Simulation summary

## Zr vacancy (V_Zr) in amorphous Ru<sub>50</sub>Zr<sub>50</sub>, mean of the per-site values
PBEsol on r2SCAN geometries results
remark: not checked against measurements; a learned potential made the glass; only 1 site gave a value; sites were chosen for an easy hop of the host's atom
Zr–vacancy exchange barrier for a neighbouring Zr atom: 0.32 eV